Computed values

melt-quenched amorphous InGaZnO4 (quench rate 270 K/ps), In atom (neighbours O at 2.07, 2.10, 2.13, 2.13 and 2.17 Å; nearest metal Ga at 3.10 Å; 5.12 Å from the defect) at an O vacancy holding one H (charge 0; as H on metal; the missing O was bonded to 1 In, 1 Ga and 2 Zn; nearest metals Ga at 1.8 Å, Zn at 1.9 Å, Zn at 2.2 Å, In at 2.4 Å and Zn at 3.4 Å) by LAK on r²SCAN geometries (remark: a learned potential made the glass; it may ionize in a larger cell; this form is never the stable one in HSE06) -> s contribution to the local spin moment in the PAW sphere 0.004 electrons, p-orbital spin population in the atom's PAW sphere 0.001 electrons, spin-up minus spin-down d occupation in the atom's PAW sphere 0.001 electrons
amorphous Ga-Zn-O with Ga:Zn = 2:1, Zn atom (neighbours O at 1.88, 1.88 and 1.91 Å; nearest metal Ga at 2.75 Å; 1.91 Å from the defect) at an O vacancy (charge +1; the missing O was bonded to 2 Ga and 1 Zn; nearest metals Ga at 1.8 Å, Zn at 1.9 Å, Ga at 2.2 Å, Ga at 2.7 Å and Zn at 3.3 Å) by HSE06 on r²SCAN geometries (remark: a learned potential made the glass; this form is never the stable one in HSE06) -> s contribution to the local spin moment in the PAW sphere 0.012 electrons, p-orbital spin population in the atom's PAW sphere 0.033 electrons, spin-up minus spin-down d occupation in the atom's PAW sphere 0.021 electrons
amorphous In-Ga-O with In:Ga = 1:2, In atom (neighbours O at 2.09, 2.10, 2.14, 2.26 and 2.35 Å; nearest metal Ga at 3.08 Å; 2.47 Å from the defect) at an O vacancy holding one H (charge 0; as H on metal; the missing O was bonded to 1 In and 2 Ga; nearest metals Ga at 1.8 Å, Ga at 1.9 Å, In at 2.5 Å, In at 3.3 Å and Ga at 3.4 Å) by r2SCAN meta-GGA (remark: a learned potential made the glass; this form is never the stable one in HSE06) -> s contribution to the local spin moment in the PAW sphere 0.022 electrons, p-orbital spin population in the atom's PAW sphere 0.029 electrons, spin-up minus spin-down d occupation in the atom's PAW sphere 0.010 electrons
amorphous 3:2:1 indium-gallium-zinc oxide, Ga atom (neighbours O at 1.85, 1.85 and 1.90 Å; nearest metal Ga at 3.03 Å; 2.02 Å from the defect) with the most spin in its sphere at an O vacancy holding one H (charge 0; as H on metal; the missing O was bonded to 2 In, 1 Ga and 1 Zn; nearest metals Zn at 1.9 Å, Ga at 2.0 Å, In at 2.5 Å, In at 3.0 Å and In at 3.6 Å) by LAK on r²SCAN geometries (remark: a learned potential made the glass; it may ionize in a larger cell; this form is never the stable one in HSE06) -> s contribution to the local spin moment in the PAW sphere 0.137 electrons, p-orbital spin population in the atom's PAW sphere 0.106 electrons, spin-up minus spin-down d occupation in the atom's PAW sphere 0.004 electrons
amorphous In-Ga-Zn oxide (In:Ga:Zn = 1:1:2), O atom (neighbours Ga at 1.88 Å (which has 4 O), Ga at 1.91 Å (3 O), Zn at 2.01 Å (4 O); 5.33 Å from the defect) at an O vacancy holding one H (charge 0; as H on metal; the missing O was bonded to 2 Ga and 1 Zn; nearest metals Ga at 1.5 Å, Zn at 2.0 Å, In at 3.0 Å, Zn at 3.2 Å and Zn at 3.3 Å) by HSE06 on r²SCAN geometries (remark: a learned potential made the glass; this form is never the stable one in HSE06) -> s contribution to the local spin moment in the PAW sphere 0.012 electrons, p-orbital spin population in the atom's PAW sphere 0.047 electrons
amorphous Ga-Zn-O with Ga:Zn = 1:1, H atom (neighbours Zn at 1.58 Å (which has 3 O), Ga at 1.79 Å (4 O); nearest O at 2.34 and 2.59 Å) at an O vacancy holding one H (charge 0; as H on metal; the missing O was bonded to 1 Ga and 3 Zn; nearest metals Zn at 1.8 Å, Ga at 1.9 Å, Zn at 1.9 Å, Zn at 2.0 Å and Zn at 3.7 Å) by HSE06 on r²SCAN geometries (remark: a learned potential made the glass; it may ionize in a larger cell; this form is never the stable one in HSE06) -> s contribution to the local spin moment in the PAW sphere 0.022 electrons
amorphous 1:3:6 indium-gallium-zinc oxide, O atom (neighbours Ga at 1.95 Å (which has 4 O), Zn at 2.02 Å (5 O), Zn at 2.11 Å (4 O), Zn at 2.24 Å (4 O); 1.94 Å from the defect) at an O vacancy holding one H (charge 0; as H on metal; the missing O was bonded to 1 Ga and 3 Zn; nearest metals Zn at 1.5 Å, Ga at 2.0 Å, Zn at 2.5 Å, Ga at 3.1 Å and Zn at 3.1 Å) by r2SCAN meta-GGA (remark: a learned potential made the glass; this form is never the stable one in HSE06) -> s contribution to the local spin moment in the PAW sphere 0.008 electrons, p-orbital spin population in the atom's PAW sphere 0.124 electrons
amorphous Ga-Zn-O with Ga:Zn = 5:1, Ga atom (neighbours O at 1.86, 1.87, 1.89 and 1.94 Å; nearest metal Ga at 2.86 Å; 1.79 Å from the defect) at an O vacancy with one H 2.9 Å away (charge 0; as H on metal; the missing O was bonded to 3 Ga; the metals nearest to the vacant site are Ga at 1.7 Å, Ga at 1.8 Å, Ga at 2.2 Å, Ga at 3.4 Å and Ga at 3.4 Å) by r2SCAN meta-GGA (remark: a learned potential made the glass; this form is never the stable one in HSE06) -> s contribution to the local spin moment in the PAW sphere 0.014 electrons, p-orbital spin population in the atom's PAW sphere 0.029 electrons, spin-up minus spin-down d occupation in the atom's PAW sphere 0.020 electrons
amorphous In-Ga-O with In:Ga = 1:1, Ga atom (neighbours O at 1.83, 1.86, 1.87 and 1.90 Å; nearest metal In at 3.12 Å; 5.82 Å from the defect) at an O vacancy holding one H (charge 0; as H on metal; the missing O was bonded to 1 In and 2 Ga; nearest metals Ga at 1.8 Å, In at 2.1 Å, Ga at 2.8 Å, In at 3.5 Å and Ga at 3.7 Å) by HSE06 on r²SCAN geometries (remark: a learned potential made the glass; it may ionize in a larger cell; this form is never the stable one in HSE06) -> s contribution to the local spin moment in the PAW sphere 0.005 electrons, p-orbital spin population in the atom's PAW sphere 0.003 electrons, spin-up minus spin-down d occupation in the atom's PAW sphere 0.000 electrons
amorphous Ga-Zn-O with Ga:Zn = 1:5, Zn atom (neighbours O at 1.95, 1.99 and 2.01 Å; H at 1.74 Å; nearest metal Zn at 2.89 Å; 1.74 Å from the defect) at an O vacancy holding one H (charge 0; as H on metal; the missing O was bonded to 1 Ga and 2 Zn; nearest metals Ga at 1.6 Å, Zn at 1.9 Å, Zn at 1.9 Å, Zn at 2.9 Å and Ga at 3.2 Å) by r2SCAN meta-GGA (remark: a learned potential made the glass; it may ionize in a larger cell; this form is never the stable one in HSE06) -> s contribution to the local spin moment in the PAW sphere -0.004 electrons, p-orbital spin population in the atom's PAW sphere 0.001 electrons, spin-up minus spin-down d occupation in the atom's PAW sphere 0.020 electrons
amorphous 2:1:1 indium-gallium-zinc oxide, O atom (neighbours Ga at 1.92 Å (which has 4 O), Zn at 2.13 Å (4 O), Zn at 2.13 Å (4 O), In at 2.28 Å (4 O); 4.52 Å from the defect) at an O vacancy (charge +1; the missing O was bonded to 2 In, 1 Ga and 1 Zn; nearest metals Ga at 2.2 Å, Zn at 2.2 Å, In at 2.4 Å, In at 2.7 Å and In at 3.2 Å) by LAK on r²SCAN geometries (remark: a learned potential made the glass; this form is never the stable one in HSE06) -> s contribution to the local spin moment in the PAW sphere 0.007 electrons, p-orbital spin population in the atom's PAW sphere 0.047 electrons
amorphous 1:2:1 indium-gallium-zinc oxide, Ga atom (neighbours O at 1.84, 1.90 and 1.96 Å; nearest metal Zn at 3.18 Å; 1.79 Å from the defect) with the most spin in its sphere at an O vacancy holding one H (charge 0; as H on metal; the missing O was bonded to 1 In, 1 Ga and 1 Zn; nearest metals Ga at 1.8 Å, Zn at 2.2 Å, In at 2.5 Å, Zn at 3.2 Å and Ga at 3.2 Å) by r2SCAN meta-GGA (remark: a learned potential made the glass; this form is never the stable one in HSE06) -> s contribution to the local spin moment in the PAW sphere 0.145 electrons, p-orbital spin population in the atom's PAW sphere 0.095 electrons, spin-up minus spin-down d occupation in the atom's PAW sphere 0.004 electrons
amorphous 5:1:6 indium-gallium-zinc oxide, Ga atom (neighbours O at 1.85, 1.87 and 1.90 Å; nearest metal Zn at 2.78 Å; 1.83 Å from the defect) with the most spin in its sphere at an O vacancy holding one H (charge 0; as H on metal; the missing O was bonded to 1 In, 1 Ga and 1 Zn; nearest metals Zn at 1.7 Å, Ga at 1.8 Å, In at 2.3 Å, Zn at 3.4 Å and Zn at 3.5 Å) by HSE06 on r²SCAN geometries (remark: a learned potential made the glass; it may ionize in a larger cell; this form is never the stable one in HSE06) -> s contribution to the local spin moment in the PAW sphere 0.097 electrons, p-orbital spin population in the atom's PAW sphere 0.109 electrons, spin-up minus spin-down d occupation in the atom's PAW sphere 0.010 electrons
amorphous In-Zn-O with In:Zn = 1:1, In atom (neighbours O at 2.07, 2.15, 2.22 and 2.23 Å; nearest metal Zn at 3.12 Å; 2.8 Å from the defect) with the most spin in its sphere at an O vacancy holding one H (charge 0; as H on metal; the missing O was bonded to 3 In; nearest metals In at 2.0 Å, In at 2.3 Å, Zn at 2.8 Å, In at 2.8 Å and Zn at 3.2 Å) by HSE06 on r²SCAN geometries (remark: a learned potential made the glass; it may ionize in a larger cell; this form is never the stable one in HSE06) -> s contribution to the local spin moment in the PAW sphere 0.113 electrons, p-orbital spin population in the atom's PAW sphere 0.057 electrons, spin-up minus spin-down d occupation in the atom's PAW sphere 0.014 electrons
amorphous In-Zn-O with In:Zn = 1:5, Zn atom (neighbours O at 1.95, 1.96, 1.99 and 2.05 Å; nearest metal Zn at 2.82 Å; 4.84 Å from the defect) at an O vacancy with one H 3.3 Å away (charge 0; as H on metal; the missing O was bonded to 4 Zn; the metals nearest to the vacant site are In at 1.8 Å, Zn at 2.0 Å, Zn at 2.1 Å, In at 2.5 Å and Zn at 3.4 Å) by LAK on r²SCAN geometries (remark: a learned potential made the glass; it may ionize in a larger cell; this form is never the stable one in HSE06) -> s contribution to the local spin moment in the PAW sphere 0.003 electrons, p-orbital spin population in the atom's PAW sphere 0.003 electrons, spin-up minus spin-down d occupation in the atom's PAW sphere 0.002 electrons
amorphous In-Zn-O with In:Zn = 1:2, O atom (neighbours Zn at 2.00 Å (which has 3 O), In at 2.14 Å (5 O), In at 2.22 Å (5 O), Zn at 2.23 Å (5 O), Zn at 2.24 Å (5 O); 2.85 Å from the defect) at an O vacancy with one H 2.7 Å away (charge 0; as H on metal; the missing O was bonded to 1 In and 3 Zn; the metals nearest to the vacant site are Zn at 1.8 Å, Zn at 1.9 Å, Zn at 1.9 Å, In at 2.6 Å and In at 2.9 Å) by HSE06 on r²SCAN geometries (remark: a learned potential made the glass; it may ionize in a larger cell; this form is never the stable one in HSE06) -> s contribution to the local spin moment in the PAW sphere 0.005 electrons, p-orbital spin population in the atom's PAW sphere 0.039 electrons